Compound & Space group & Functional & Remark & Heat of formation [eV atom⁻¹] \\
\hline
hexagonal BaVS3 & P63/mmc & r2SCAN & - & -1.7 \\
Zn3Bi2 & Pn-3m & SevenNet-l3i5 (machine-learned potential) & - & 0.2 \\
GeMgO2 & P21/m & PBE+D3(BJ) & - & -1.8 \\
Nb2S5 & Pmmn & LDA & - & -0.7 \\
Zn5S2Se2Te & R3m & PET-MAD-S 1.6 (machine-learned potential) & - & -0.8 \\
Mg3ZnSe4 & P3m1 & PBEsol & - & -1.1 \\
Co6ZrVGe5 & P-6m2 & PET-OMat-S (machine-learned potential) & - & -0.3 \\
NiCoSi4 & P4/mmm & PBE & - & -0.4 \\
Lu4AlNbO10 & Cc & PBEsol & doubtful: it includes the strain energy of another functional's geometry & -3.3 \\
SnGe7 & Pmm2 & PBEsol & - & 0.0 \\
Ni2CuSn & Fm-3m & PBEsol & - & -0.2 \\
AgBiNH & R3m & rev-vdW-DF2 & - & 0.6 \\